Calculated properties

## C substituting for Si at the coincidence interface of tetragonal MoSi2(110) with Ti-terminated TiN(111), one solute per 0.71 nm² of interface, lattice-matched at 4:9 surface cells with a 0.1° twist, mismatch strain of 0.9% and 0.6% taken up by TiN
r²SCAN results
remark: not checked against measurements; an idealized interface, with no sites tried inside the TiN; the conductor would break within itself first
ΔE_seg (substitutional site in bulk MoSi2 → TiN fracture surface, < 0 if bound): -2.71 eV

## B substituting for Si at the coincidence interface of tetragonal MoSi2(110) with β-Si3N4(0001), one solute per 0.53 nm² of interface, lattice-matched at 3:1 surface cells with a 29.9° twist, mismatch strain of 3.1% and 2.8% taken up by Si3N4
r²SCAN results
remark: not checked against measurements; an idealized interface, with no sites tried inside the Si3N4; may not be fully relaxed; the fracture surfaces are metastable
E_FS^seg, bulk MoSi2 substitutional site to MoSi2 fracture surface (negative if bound): -0.55 eV

## P substituting for Si at the coincidence interface of tetragonal MoSi2(110) with Si-terminated 3C-SiC(111), one solute per 0.71 nm² of interface, lattice-matched at 4:9 surface cells with a 0.1° twist, mismatch strain of -2% and -2.3% taken up by SiC
r²SCAN results
remark: not checked against measurements; an idealized interface, with no sites tried inside the SiC; includes a transfer of charge that parted faces wouldn't have
ΔE_seg (substitutional site in bulk MoSi2 → SiC fracture surface, < 0 if bound): -1.43 eV